Simulation summary

r²SCAN+rVV10 run on NH3 adsorbed on a free monolayer of WS2, coverage 0.72 per nm², intact finished: shortest nonbonded distance from adsorbate N to surface S = 3.33 Å, largest change in N-H bond length on adsorption = 0.000 Å